Calculated properties

At the PBEsol + Landauer transport level, the D022 Al3Ti(112) / 7.3 Cl atoms per nm² / D022 Al3Ti(112) junction (listed from the bottom up, close-packed rows parallel, the two leads aligned) (remark: the same calculation in r2SCAN missed its lab check on sharp joins of pure metals; an idealized interface) shows a specific resistance (resistance × area) of 5.12 fΩ m², a R̄ of 72.4 % and a conductance per area from the Landauer formula of 0.1415 ×10¹⁵ S/m².